Simulation summary

compound  symmetry  functional  result  lab value
hexagonal ZrP  -  DFT-PBEsol  D_calc 5.60 g/cm3; DOS at the Fermi level 0.28 per eV per atom  density = 5.57 g/cm³ (β, X-ray)
SrZnAl2Si  I4mm  DFT-r2SCAN  D_calc 3.90 g/cm3; energy relative to competing phases -3 meV/atom; E_coh 3.37 eV per atom; DOS at the Fermi level 0.27 per eV per atom  -
SmSF  P4/nmm  DFT-r2SCAN  D_calc 6.45 g/cm3; energy relative to competing phases -48 meV/atom  density = 6.49 g/cm³ (tetragonal PbFCl type, X-ray density)
Pa5AlSb3  P6_3/mcm  r²SCAN+rVV10  D_calc 11.51 g/cm3; E_coh 5.63 eV per atom; DOS at the Fermi level 1.514 per eV per atom  -
TbNi2As2  P4/nmm  DFT-r2SCAN  D_calc 8.92 g/cm3; energy relative to competing phases 28 meV/atom; DOS at the Fermi level 0.34 per eV per atom  -
Ca4NiCd  F-43m  DFT-r2SCAN  D_calc 3.12 g/cm3; energy relative to competing phases 46 meV/atom; E_coh 2.46 eV per atom; DOS at the Fermi level 0.76 per eV per atom  -
CaRe2Si2  I4/mmm  r²SCAN+rVV10  D_calc 9.09 g/cm3; E_coh 5.89 eV per atom; DOS at the Fermi level 0.56 per eV per atom  -
RbCu2VS4  Ama2  r²SCAN+rVV10  D_calc 3.67 g/cm3; energy relative to competing phases -20 meV/atom; E_coh 4.27 eV per atom  -
LiAu2PS4  I222  r²SCAN+D4  D_calc 4.88 g/cm3  -
tetragonal BaO2  -  DFT-r2SCAN  D_calc 5.65 g/cm3; energy relative to competing phases -208 meV/atom; E_coh 4.66 eV per atom  density = 5.43 g/cm³ (tetragonal)
NaLi2CaF5  P4/mmm  DFT-r2SCAN  D_calc 2.76 g/cm3; energy relative to competing phases 79 meV/atom; E_coh 4.59 eV per atom  -
Y2PSe  I4_1/amd  DFT-r2SCAN  D_calc 5.11 g/cm3; energy relative to competing phases 18 meV/atom; E_coh 5.57 eV per atom; DOS at the Fermi level 0.32 per eV per atom  -